BaSrAl (I4mm, #107) by DFT (r2SCAN) → interband ε2 (3 eV) 6.1, interband ε2 (5 eV) 3.1
Ca2PdCuSb2 (P-6m2) by DFT (r2SCAN) → states at Fermi level with spin-orbit coupling 0.29 per eV per atom
K₂BaBr₆ (P-1, #2) by r2SCAN+rVV10 → hole mass (at 3° from a) 1.6 m_e, hole mass (at 17° from [011]) 14 m_e, hole mass (at 7° from [01−1]) 42 m_e
Ti₄SbAsN₂ (P-6m2, #187) by DFT (r2SCAN) → shear modulus 75.9 GPa, Young's modulus 198 GPa, Poisson ratio 0.31, density 6.32 g/cm³, hydrostatic bulk modulus 172 GPa, universal anisotropy index 0.87
Rb2Mg3ScF12 (R-3m) by DFT (r2SCAN) → magnetisation 0.042 T, spin polarisation at Fermi level -100 %
SrPtGa₆ (P4/mmm, #123) by DFT (r2SCAN) → colour CIELAB (L*) 79, colour CIELAB (a*) 1, colour CIELAB (b*) 0.00, colour CIELAB (C*) 1
TaNb2S6 (C2/m) by r2SCAN+rVV10 → width of hyperbolic range 0.36 eV, mean interband ε2 from 800 to 2500 nm 14
YAg₄Si₂ (Cmmm, #65) by DFT (r2SCAN) → calculated band gap 0.0 eV